Heusler GaMnRu₂ (Fm3̄m, cubic); revPBE (remark: in its own antiferromagnetic order); net magnetic moment μ 0.00 μB per atom
CuSr₂O₂Br₂ (I4/mmm, tetragonal); r²SCAN+rVV10 (remark: in its own antiferromagnetic order); net magnetic moment μ 0.00 μB per atom
Ru₂CeSi₂ (I4/mmm, tetragonal); LDA; net magnetic moment μ 0.00 μB per atom
Rb2CuCl4 (Cmce); rVV10; net magnetic moment μ 0.14 μB per atom
MnGeP2 (I-42d); PBE (remark: in its own antiferromagnetic order); net magnetic moment μ 0.00 μB per atom
α-Sc; LDA; net magnetic moment μ 0.00 μB per atom
Nb₂MnO₆ (Pbcn, orthorhombic); BLYP (remark: in its own antiferromagnetic order); net magnetic moment μ 0.00 μB per atom
B20 CoSi; LAK (remark: in its own antiferromagnetic order); net magnetic moment μ 0.00 μB per atom
Ga₂EuSe₄ (Fddd, orthorhombic); r2SCAN; net magnetic moment μ 0.00 μB per atom
ZnEu₂Ge₂OS₆ (P4̄2₁m, tetragonal); HSEsol; net magnetic moment μ 1.17 μB per atom
kieserite-type FeSO₄·H₂O; BLYP (remark: in its own antiferromagnetic order); net magnetic moment μ 0.00 μB per atom
B2 IrZr; revPBE; net magnetic moment μ 0.00 μB per atom
Fe₂BaSe₃ (Pnma, orthorhombic); r²SCAN+rVV10 (remark: in its own antiferromagnetic order); net magnetic moment μ 0.00 μB per atom
spinel CuRh2S4 (Fd-3m); revPBE+D3; net magnetic moment μ 0.00 μB per atom
Mn₂BaP₂ (I4/mmm, tetragonal); optB86b-vdW; net magnetic moment μ 0.57 μB per atom
B2 FeTi; revPBE; net magnetic moment μ 0.00 μB per atom
Cr₂MgO₄ (Fd3̄m, cubic); r²SCAN+D4 (remark: in its own antiferromagnetic order); net magnetic moment μ 0.00 μB per atom
natalyite (VNaSi₂O₆); vdW-DF2 (remark: in its own antiferromagnetic order); net magnetic moment μ 0.00 μB per atom
L12 Pd₃Y; revPBE+D3; net magnetic moment μ 0.00 μB per atom
AgTlSe₂ (P3̄1m, trigonal); r2SCAN; net magnetic moment μ 0.00 μB per atom
pyrite-type RhSe₂; BLYP; net magnetic moment μ 0.00 μB per atom
C40 VSi2 (P6422); SCAN; net magnetic moment μ 0.10 μB per atom
β-MnS (F-43m); RPBE (remark: in its own antiferromagnetic order); net magnetic moment μ 0.00 μB per atom
Heusler SnNiCu₂; revPBE+D3; net magnetic moment μ 0.00 μB per atom